First-principles data

Ru substituting for Al at the Σ7 (321)[-111] symmetric tilt grain boundary in CsCl-type RuAl, one antisite atom per 1.00 nm²
functional: GGA-PBEsol
remark: not checked against measurements
impurity segregation energy at the most favourable site with respect to a substitutional lattice site in bulk RuAl (negative = exothermic): -0.67 eV